First-principles data

When ScInGaAlO6 in #146 is calculated with DFT (PBE), the energy of mixing ΔE_mix (reference states: In2GaAlO6 and Sc2GaAlO6, both in space group R3) is 1.875 meV atom⁻¹.